Calculated properties

* MnRh4Zn2Ge (manganese rhodium zinc germanide) (P4/mmm): r2SCAN (remark: metallic, and in good metals electrons carry most of the heat) bulk-to-shear modulus ratio 2.30, longitudinal wave speed c_L 5.50 km s⁻¹, speed of sound (transverse waves) 2.89 km s⁻¹, average sound velocity 3.23 km s⁻¹, θ_D 404 K, minimum phonon thermal conductivity 1.1 W/(m·K)
* Tl2Zn(SO4)2·6H2O (P2_1/c): r2SCAN bulk-to-shear modulus ratio 3.01, longitudinal wave speed c_L 3.29 km s⁻¹, speed of sound (transverse waves) 1.58 km s⁻¹, average sound velocity 1.78 km s⁻¹, θ_D 239 K, minimum phonon thermal conductivity 0.73 W/(m·K)
* La4SnP2 (lanthanum tin phosphide) (Cmcm): r2SCAN+rVV10 bulk-to-shear modulus ratio 2.16, longitudinal wave speed c_L 4.16 km s⁻¹, speed of sound (transverse waves) 2.23 km s⁻¹, average sound velocity 2.49 km s⁻¹, θ_D 235 K, minimum phonon thermal conductivity 0.48 W/(m·K)
* Pd4Pt3P2 (palladium platinum phosphide) (P-1): r2SCAN (remark: metallic, and in good metals electrons carry most of the heat) bulk-to-shear modulus ratio 4.85, longitudinal wave speed c_L 4.26 km s⁻¹, speed of sound (transverse waves) 1.71 km s⁻¹, average sound velocity 1.94 km s⁻¹, θ_D 232 K, minimum phonon thermal conductivity 0.69 W/(m·K)
* Sr6CaMg2 (C2/m): r2SCAN (remark: metallic, and in good metals electrons carry most of the heat) bulk-to-shear modulus ratio 2.32, longitudinal wave speed c_L 3.08 km s⁻¹, speed of sound (transverse waves) 1.61 km s⁻¹, average sound velocity 1.81 km s⁻¹, θ_D 150 K, minimum phonon thermal conductivity 0.27 W/(m·K)
* KLi3GeO4 (P-1): r2SCAN bulk-to-shear modulus ratio 1.62, longitudinal wave speed c_L 6.26 km s⁻¹, speed of sound (transverse waves) 3.64 km s⁻¹, average sound velocity 4.04 km s⁻¹, θ_D 535 K, minimum phonon thermal conductivity 1.5 W/(m·K)
* NiGa2S4 (nickel gallium sulfide) (P-3m1): r2SCAN+rVV10 bulk-to-shear modulus ratio 1.69, longitudinal wave speed c_L 4.54 km s⁻¹, speed of sound (transverse waves) 2.61 km s⁻¹, average sound velocity 2.90 km s⁻¹, θ_D 321 K, minimum phonon thermal conductivity 0.75 W/(m·K)
* NiPtS4 (nickel platinum sulfide) (C2/m): r2SCAN+rVV10 (remark: metallic, and in good metals electrons carry most of the heat) bulk-to-shear modulus ratio 1.53, longitudinal wave speed c_L 3.83 km s⁻¹, speed of sound (transverse waves) 2.26 km s⁻¹, average sound velocity 2.51 km s⁻¹, θ_D 289 K, minimum phonon thermal conductivity 0.70 W/(m·K)
* Y6As3PS2 (C2/m): r2SCAN (remark: metallic, and in good metals electrons carry most of the heat) bulk-to-shear modulus ratio 1.45, longitudinal wave speed c_L 5.75 km s⁻¹, speed of sound (transverse waves) 3.44 km s⁻¹, average sound velocity 3.81 km s⁻¹, θ_D 398 K, minimum phonon thermal conductivity 0.86 W/(m·K)
* Nb-Pt-Ga compound NbPtGa (F-43m): r2SCAN bulk-to-shear modulus ratio 2.44, longitudinal wave speed c_L 5.09 km s⁻¹, speed of sound (transverse waves) 2.62 km s⁻¹, average sound velocity 2.93 km s⁻¹, θ_D 332 K, minimum phonon thermal conductivity 0.83 W/(m·K)
* Bi4Sr8OF2 (I4/mmm): r2SCAN+rVV10 bulk-to-shear modulus ratio 1.53, longitudinal wave speed c_L 3.69 km s⁻¹, speed of sound (transverse waves) 2.18 km s⁻¹, average sound velocity 2.42 km s⁻¹, θ_D 233 K, minimum phonon thermal conductivity 0.47 W/(m·K)
* Ba-Cu-Au compound BaCu2Au3 (P6/mmm): r2SCAN (remark: metallic, and in good metals electrons carry most of the heat) bulk-to-shear modulus ratio 4.37, longitudinal wave speed c_L 3.14 km s⁻¹, speed of sound (transverse waves) 1.32 km s⁻¹, average sound velocity 1.49 km s⁻¹, θ_D 163 K, minimum phonon thermal conductivity 0.44 W/(m·K)